Simulation summary

Compound; Symmetry; System; Method; Remark; Result
PbZnTe2; #123; -; r2SCAN; -; "theoretical density 7.877 g/cm^3; mean nearest-neighbor separation 3.084 angstrom; a-axis lattice constant 4.062 angstrom; average distance from the Zn site to its 10 nearest neighbors 3.215 angstrom"
NiCo2S4; #227; under biaxial strain of -2% in the (001) plane; r2SCAN; -; "theoretical density 5.163 g/cm^3; mean nearest-neighbor separation 2.162 angstrom; shortest Ni–neighbor distance in the first coordination shell 2.138 angstrom; longest Ni–neighbour distance in the first coordination sphere 2.138 angstrom; εzz (z normal to the (001) plane) 1.750 %"
MgCu2In2S5; #1; -; r2SCAN; -; average volume per atom 21.5 Å³/atom
NpBr3; #176; -; r2SCAN-L; -; computed band-gap energy 1.04 eV
Hf5Mn4Cu; P4/mmm; -; N12; -; magnetic moment per atom 0.14 Bohr magnetons per atom
beta-O; #166; -; DD-RSH-CAM; -; max. atomic spin moment ms 0.722 μB
RbLiMgSe2; #119; -; LDA; doubtful: it includes the strain energy of another functional's geometry; formation energy from the elements -1.31 eV/atom
ε-Cu3Sn; #59; strained +3.6% in shear between [100] and [010]; MS-B86bl; -; density of states N(E) averaged over approximately EF ± 0.2 eV 0.265 states/eV per atom
In3AlP2Sb2; Cm; -; PBEsol+D3(BJ); -; computed band-gap energy 0.00 eV
Mn3Si; #225; uniaxial [111] strain of +1%, laterally clamped; MACE-MPA-0 (machine-learned potential); -; "strain energy Es 1.064 meV/atom; σ (uniaxial, tension positive) 3.089 GPa"
CdI2-type FeBr2; #164; 120° spiral spin structure; rVV10; -; mean nearest-neighbor separation 2.639 angstrom
ordered SrZr0.5Ti0.5O3; #14; -; SevenNet-0 (machine-learned potential); -; average volume per atom 13.3 Å³/atom